First-principles data

1. clean Cu(111), reaction Ru(tmm)(CO)3 → Ru(tmm)(CO)2* + CO* (Ru(tmm)(CO)3 = tricarbonyl(trimethylenemethane)ruthenium) at a full inhibitor layer of pyridine (bound by pyridine → C5H4N* + ½ H2; 4.7 per nm²), less one molecule per cell,, 1.48 nm² supercell: rev-vdW-DF2//r2SCAN+rVV10 (remark: not checked against measurements; an unconfirmed saddle; the inhibitors move aside, over an unknown barrier) transition-state energy referenced to the reactants at infinite separation 1.60 eV, reaction barrier from the adsorbed state 2.09 eV, shift of the transition-state energy by the inhibitor, inhibited less uninhibited surface, each at its best site 1.67 eV
2. amorphous SiO<sub>2</sub> with a methylated surface, used as a model of SiOCH, having 2.8 Si-CH<sub>3</sub> and 1.4 OH per square nanometer, reaction [CO2]H* + RuO4 → [CO2]ORuO2(OH)* at a full inhibitor layer of HCOOH (bound by HCOOH + OH* → CHO2* + H2O; 1.4 per nm²), less one molecule per cell,, 1.45 nm² supercell: rev-vdW-DF2//r2SCAN+rVV10 (remark: not checked against measurements; one patch of a glass that a learned potential made; the slab may have a lower form) transition-state energy referenced to the reactants at infinite separation 0.35 eV, reaction barrier from the adsorbed state 0.78 eV, reaction energy to the adsorbed products, relative to the separated reactants -1.55 eV